Within LDA, Ga2AlPAs2 (Imm2) (-3% equibiaxial strain in (010), other strain components zero) is found to have an E(ε) − E(0) of 25.39 meV atom⁻¹ and an average in-plane stress (tensile positive) of -6.672 GPa.
Ga6NP5 (P3m1) (biaxial ε_∥ = +0.5%, (0001) plane) was studied in SCAN+rVV10, where its E(ε) − E(0) equals 0.834 meV atom⁻¹ and its average in-plane stress (tensile positive) equals 1.021 GPa.
Within r2SCAN+D3(BJ), Si4GeSn3 (P3m1) (biaxial ε_∥ = -1.6%, (0001) plane) is found to have an E(ε) − E(0) of 6.686 meV atom⁻¹ and an average in-plane stress (tensile positive) of -2.698 GPa.
La3Ni2Sn7 (Cmmm) (-1.6% strain applied along the [010] axis) was studied in r²SCAN (remark: doubtful), where its E(ε) − E(0) equals 2.512 meV atom⁻¹.
CdI2-type SiS2 (P-3m1) ([0001], [11-20] shear strain component = +6.75%) was studied in r2SCAN+D3(BJ), where its E(ε) − E(0) equals 2.677 meV atom⁻¹ and its shear stress equals 0.688 GPa.
AgSbSe (Pnma) (-0.8% strain applied along the [001] axis) was studied in r²SCAN, where its E(ε) − E(0) equals 0.146 meV atom⁻¹ and its uniaxial stress σ (positive in tension) equals -0.197 GPa.
Within r²SCAN, CuCoSnSe4 (Imma) (+2% biaxial strain in the (001) plane) is found to have an E(ε) − E(0) of 5.803 meV atom⁻¹ and an average in-plane stress (tensile positive) of 2.162 GPa.
Within r2SCAN+D3(BJ), In3Al3Se2Te4 (Cm) (+1% biaxial strain in the (001) plane, other dimensions held) is found to have an E(ε) − E(0) of 1.141 meV atom⁻¹ and an average in-plane stress (tensile positive) of 0.581 GPa.
LaBiO4 (C2/c) (-1% strain applied along the [010] axis) was studied in GGA-PBEsol, where its E(ε) − E(0) equals 0.676 meV atom⁻¹ and its uniaxial stress σ (positive in tension) equals -1.260 GPa.
Within PET-OMat-S (machine-learned potential), Hf2Ni3CuGa2 (P3m1) (-0.75% strain applied along the [0001] axis) is found to have an E(ε) − E(0) of 0.464 meV atom⁻¹ and a uniaxial stress σ (positive in tension) of -1.373 GPa.
langasite-type La3Ga5SnO14 (biaxial ε_∥ = -3%, (0001) plane) was studied in GGA-PBEsol, where its E(ε) − E(0) equals 16.89 meV atom⁻¹ and its average in-plane stress (tensile positive) equals -6.916 GPa.
Si3Ge5 (R3m) (biaxial ε_∥ = +3%, (0001) plane) was studied in GGA-PBEsol, where its E(ε) − E(0) equals 20.81 meV atom⁻¹ and its average in-plane stress (tensile positive) equals 4.927 GPa.
LuBiO4 (P2_1/c) (-0.5% strain applied along the [001] axis) was studied in GGA-PBEsol, where its E(ε) − E(0) equals 0.193 meV atom⁻¹ and its uniaxial stress σ (positive in tension) equals -0.949 GPa.
Within rigid-ion Morse (force field), ilmenite-type ZnSiO3 (R-3) (+2.4% uniaxial strain along [0001]) is found to have an E(ε) − E(0) of 5.554 meV atom⁻¹ and a uniaxial stress σ (positive in tension) of 8.090 GPa.
Within MACE-MPA-0 (machine-learned potential), Ba2AgAu4Sb3 (P-4m2) (+2.25% uniaxial strain along [110], other dimensions held) is found to have an E(ε) − E(0) of 2.506 meV atom⁻¹ and a uniaxial stress σ (positive in tension) of 1.308 GPa.
Within EAM (force field), AgCu (P4/mmm) (-0.75% strain applied along the [110] axis) is found to have an E(ε) − E(0) of 0.157 meV atom⁻¹ and a uniaxial stress σ (positive in tension) of -0.450 GPa.